Simulation summary

CFBr⁺ + Br + 2e⁻ channel in electron ionization of gaseous CFBr2 by ωB97M-V//ωB97X-D3(BJ) (remark: not checked against measurements) -> thermodynamic energy threshold E_thr at 0 K 11.64 eV
(Ta, N) co-substituted perovskite SrHfO3 (1 Ta on Hf sites and 1 N on O sites per 8 formula units), lowest-energy configuration found, zero stress, space group P1, pseudocubic axes with a ≤ b ≤ c by PBEsol (remark: not checked against measurements) -> lattice parameter a 4.051 Å, cell length b 4.058 Å, c-axis lattice constant 4.087 Å, formula unit volume V_fu 67.20 Å3, mean interoctahedral B–X–B bond angle 157.4 °, largest departure of a unit-cell angle from 90° 0.3 °
a-Al2O3 with a surface OH coverage of 7.2 per nm², reaction GeH4 → GeH3* + H*, supercell area of 1.11 nm² by r²SCAN+rVV10 (remark: one patch of a glass that a learned potential made; the slab has a lower form) -> Ge–O bond length of the newly formed bond in the product 1.89 Å, H–Al bond length of the newly formed bond in the product 1.60 Å
initially bare m-ZrO2(-111) after adsorption of 1.5 HCl/nm², removal of one surface atom as H2O(g), cell area 1.33 nm² by HSE06//r²SCAN+rVV10 (remark: not checked against measurements; an upper bound) -> removal energy at the easiest site found, with any ligands taken from the surface 2.17 eV
an O vacancy in amorphous InGaZnO4 of low density (4.75 g/cm³), 168-atom sample no. 8 by HSE06 (remark: a learned potential made the glass; not checked against measurements; the RPA puts such levels lower in energy; corrected for the glass's own relaxation) -> E_c − E(+2/0), lowest-energy site for each charge state 0.14 eV
a-WO3 surface (4.1 OH nm⁻²) representing the native oxide of tungsten, inhibitor layer of ethanol (bound by EtOH + OH* → C2H5O* + H2O), supercell area of 1.46 nm² by optB88-vdW//r²SCAN+rVV10 (remark: r2SCAN+rVV10 missed its lab check on layers' densities and losses; another form might fill its gaps; one patch of a glass that a learned potential made; this layer may not form) -> saturation coverage θ_sat (filled until no sites remain or further molecules gain over 0.5 eV less than the first) 3.4 molecules per nm²
cubic ruthenium aluminide (RuAl) [Pm-3m], neutral Al-site vacancy, element-rich limits at μ_i = μ_i(pure element) or where a vacancy formation energy reaches zero, other compounds neglected by PBEsol on r²SCAN geometries (remark: not checked against measurements; the vacancy wasn't relaxed in its final electronic state; the vacancy reconstructs) -> defect formation energy (Ru-rich) 2.54 eV, defect formation energy (Al-rich) 3.79 eV
a-HfO2 with a surface OH coverage of 6.7 per nm², reaction O-H* + HfCp2Me2 → O-Hf(C5H5)2Me* + CH4 (HfCp2Me2 = bis(cyclopentadienyl)dimethylhafnium) at a full inhibitor layer of butanethiol (bound by BuSH + OH* → C4H9S* + H2O; 3.3 per nm²), supercell area of 1.19 nm² by optB88-vdW//r²SCAN+rVV10 (remark: not checked against measurements; a surface atom is drawn up, over an unknown barrier; one patch of a glass that a learned potential made) -> ΔE, separated reactants → adsorbed products -0.74 eV
non-crystalline In-Zn oxide of metal composition In:Zn = 2:1, O atom (bonded to 4 In; 3.74 Å from the defect) at an O vacancy (charge +2; the missing O was bonded to 3 In and 1 Zn; nearest metals Zn at 1.9 Å, In at 2.3 Å, In at 2.6 Å, In at 2.7 Å and In at 3.2 Å) by r2SCAN (remark: not checked against measurements; a learned potential made the glass; without the cell's charged background, about 0.2 eV higher per unit of positive charge; with the core hole its sign may differ) -> O 1s binding energy shift in the initial-state approximation, relative to the O mean in the pristine film 0.24 eV, initial-state O 1s core-level binding energy shift relative to the same atom in the defect-free structure 0.40 eV
dissociation of adsorbed AlCl into adsorbed Al and Cl on Rh(111) by harmonic transition-state theory on optB88-vdW//rev-vdW-DF2 (remark: the same calculation in rev-vdW-DF2 missed its lab check on barriers) -> log10(k_f/s⁻¹) at 200 °C 2.0, log10(k_f/s⁻¹) at 300 °C 3.8, log10(k_f/s⁻¹) at 400 °C 5.1, log10(k_rev/s⁻¹) at 300 °C, per site at unit coverages 9.8, common logarithm of the reaction probability per molecule striking the surface from the gas at 300 °C 0.0
N_O in the TiN(001)/a-HfO2/TiN(001) stack with 5.2 excess O per nm², in a-HfO2, 4.7 Å from the outermost atomic plane of the electrode at interface 1, coordinated by 3 Hf, 8.6×10¹³ cm⁻² by HSE06 (remark: one site in one model) -> equilibrium defect charge state at the electrode's Fermi level -1 e, number of electrons transferred from the defect to the electrode (Bader) -0.31, shortest interatomic distance from the N atom to a bonded neighbor, Hf 2.08 Å, Bader charge of the N atom -1.77 e
methyl-terminated amorphous SiO2 with residual OH (2.8 Si-CH3 and 1.4 OH per nm²), a model of SiOCH, tricarbonyl(trimethylenemethane)ruthenium adsorbed on a full inhibitor layer of HCOOH (bound by HCOOH + OH* → CHO2* + H2O; 1.4 per nm²), supercell area of 1.45 nm² by transition-state theory on HSE06-D3(BJ)//r²SCAN+rVV10 (remark: not checked against measurements; one patch of a glass that a learned potential made; the slab may have a lower form; with estimated vibrations) -> log10(k_des/s⁻¹) for molecular desorption at 150 °C 12.1
CoCp(CO)2/SiH3Cl thermal ALD process for CoSi on Co/Si-terminated CoSi(100), doses: 10 Pa for 2 s then 100 Pa for 10 s, with 5 s purges by a mean-field microkinetic model on rev-vdW-DF2 (worse than guessing on published processes) (remark: this model missed its lab check; growth from the precursor alone may be false; the model has no sink for the precursor's carbon, so any that stays limits growth; some by-products' volatility is assumed; no growth of CoSi, with solid C favoured; that may be false, as this functional puts deposition too far uphill) -> net areal density of Co atoms added per cycle at 100 °C 0.00 atoms/nm², net areal density of Si atoms added per cycle at 100 °C 0.00 atoms/nm²
hydroxylated tetragonal SrTiO3(001), SrO-ended, with 3.3 OH that bridge two Sr and 3.3 lattice OH per nm², etch step *Sr + *OH + HBr(g) → *Sr-Br + H2O(g) (HBr turning OH into H2O, with its Br going to Sr), cell area 1.21 nm² by rev-vdW-DF2//r²SCAN+rVV10 (remark: not checked against measurements; no saddle was found; the surface is metastable, as it has a lower form) -> overall barrier including desorption (largest rise from any state to a later one) 0.57 eV
third transition state in the aqueous cleavage of the Ga-O bond of Ga(OH)2(H2O)-OSi(OH)3 (a cluster model of a silicate of Ga) by HF with H3O⁺, 3 further explicit waters, etchant at 1 mol/L, its parts already together, a path on which the metal first binds the new group; at this point: Ga-O breaks by ωB97M-V/SMD//B3LYP-D4 -> Wiberg bond index of the Ga–O bond to the leaving group 0.14, intrinsic atomic orbital (IAO) charge on the Ga center 1.45 e, IAO charge on the leaving O -0.88 e
clean Mo(110), surface Mo atom (bonded to 10 Mo, and to F of the adsorbate; level with the adsorbate-free surface's top heavy atom; one of 4 alike) beside reacted F2 (split into 2 × F (on Mo)), surface concentration Γ = 0.89 nm⁻² by r²SCAN ΔSCF on r²SCAN+rVV10 geometries (remark: its lab check passed, but had no case like this; other products may be lower) -> Mo 3d5/2 XPS peak position on a Fermi-referenced binding-energy scale calibrated with one measured line 227.86 eV, Mo 3d5/2 core-level shift with respect to the substrate line -0.03 eV, Mo 3d5/2 CLS in the initial-state approximation, relative to the substrate peak 0.09 eV, final-state contribution to the Mo 3d5/2 core-level shift relative to the substrate peak -0.12 eV